Computed values

K8Ag2MoS8 [Cc]
functional: r2SCAN
calculated density: 2.31 g/cc
ΔE vs. competing phases: 54 meV/atom
E_coh per atom: 3.23 eV per atom

MgAl₃GeN₅ [Pmn2₁, no. 31], no spin
functional: r2SCAN
calculated density: 3.76 g/cc
E_coh per atom: 5.25 eV per atom

Ca₂MoCu [Pmma, no. 51]
functional: r2SCAN
calculated density: 3.64 g/cc
E_coh per atom: 3.42 eV per atom

Cs₂NaH [R3̄m, no. 166]
functional: r2SCAN+rVV10
calculated density: 2.48 g/cc
ΔE vs. competing phases: 70 meV/atom
E_coh per atom: 1.34 eV per atom
DOS at E_F: 0.44 per eV per atom

Cu₅Se₃ [P3̄m1, no. 164]
functional: r2SCAN+rVV10
calculated density: 6.79 g/cc
ΔE vs. competing phases: 38 meV/atom
E_coh per atom: 3.73 eV per atom
DOS at E_F: 0.47 per eV per atom

CoZn [P4/nmm]
functional: r2SCAN
calculated density: 8.44 g/cc
ΔE vs. competing phases: 59 meV/atom
E_coh per atom: 3.10 eV per atom
DOS at E_F: 0.60 per eV per atom

Be₃P₂ (beryllium phosphide) [P4₂/nmc, no. 137]
functional: r2SCAN
calculated density: 2.24 g/cc
E_coh per atom: 3.96 eV per atom
measured: Be3P2 (bixbyite, Ia-3): density 2.26 g/cm³

Cs2NaInBi2 [Ibam]
functional: r2SCAN
calculated density: 5.42 g/cc
ΔE vs. competing phases: -49 meV/atom
E_coh per atom: 2.14 eV per atom

ScRuIr5SnB [Imm2]
functional: r2SCAN
calculated density: 15.85 g/cc
ΔE vs. competing phases: 83 meV/atom
E_coh per atom: 6.59 eV per atom
DOS at E_F: 0.45 per eV per atom

Au2(O2)F6 [P-1]
functional: r2SCAN+rVV10
calculated density: 6.31 g/cc
ΔE vs. competing phases: 3 meV/atom
E_coh per atom: 2.80 eV per atom

FePd₆Sn [Fm3̄m, no. 225]
functional: r2SCAN
calculated density: 11.07 g/cc
ΔE vs. competing phases: 24 meV/atom
E_coh per atom: 4.37 eV per atom
DOS at E_F: 0.53 per eV per atom

ThNiSn [F-43m]
functional: r2SCAN
calculated density: 9.63 g/cc
ΔE vs. competing phases: -107 meV/atom
E_coh per atom: 5.35 eV per atom